First-principles data

formula  symmetry  case  method  direction-averaged surface stress (tensile positive) [N/m]
SrMgAu$_2$Ga$_2$(10$\bar{1}$1)  #164  a half layer of Mg termination above Au  r2SCAN  0.6
Ba2BiAlS5  Pnma  (011) surface, ending in BaS over BiS2  r2SCAN+rVV10  0.1
Ca4RhAg  C2/c  (11-1) surface, ending in Ca over Ca  r2SCAN  0.2
CaCu5-type YNi$_5$(10$\bar{1}$1)  -  a half layer of Ni termination above Ni and YNi$_2$  r2SCAN  1.1
CaCuAs(10$\bar{1}$1)  #194  a half layer of Ca termination above Cu  r2SCAN  -0.2
PtBi2  Pbca  (001) surface, ending in Bi over Pt  r2SCAN+rVV10  -0.6
Sn$_5$O$_2$(PO$_4$)$_2$(001)  #2  O termination above O and P  r2SCAN  0.2
SnTaS2  P63/mmc  (10-10) surface, ending in Ta over Sn2S4  r2SCAN  -0.1
W3Mo  P2/m  (011) surface, ending in half a plane of Mo over W  r2SCAN  3.3
ZnAs$_2$ (zinc diarsenide)  #14  (100) surface plane, ZnAs termination above 2 As  r2SCAN  -0.1
Sc4PdAgZn2  R-3m  (0001) surface, ending in half a plane of Ag over Sc  r2SCAN  1.4
ThPSe(101)  #129  Se termination above P  r2SCAN  1.4
Fe$_3$Rh$_4$Zn(11$\bar{2}$0)  #166  Fe$_3$Rh$_4$Zn termination above Fe$_3$Rh$_4$Zn  r2SCAN  2.4
CuRuF$_6$(010)  #2  F termination above 2 F  r2SCAN  0.3
Sn₂Cu₂Sm  P4/nmm, No. 129  (102) slab, terminated by Cu over Sm  r2SCAN  0.6
CuMg2O3  C2/m  (201) surface, ending in O over CuMg2O  r2SCAN  2.9
Ir4PtAl5  P4/mmm  (001) surface, ending in half a plane of Pt over Al  r2SCAN  1.4
hexagonal Sb$_2$Te(01$\bar{1}$2)  #164  Sb termination above Sb and Te  r2SCAN+rVV10  0.4
YbPd2Si2  I4/mmm  (101) surface, ending in half a plane of Yb over Pd  r2SCAN  0.6
Sr$_2$ZnAsP(130)  #36  Sr termination above Zn  r2SCAN+rVV10  0.7
orthorhombic manganese phosphide(100)  -  a half layer of Mn termination above P  r2SCAN  0.9
beta′-AgZn  Pm-3m  (111) surface, ending in half a plane of Zn over Ag  r2SCAN  1.2
NbFeGe(120)  #38  a half layer of Fe termination above Nb  r2SCAN  -0.2
sudburyite (PdSb)  P63/mmc  (0001) surface, ending in half a plane of Sb over Pd  r2SCAN  1.8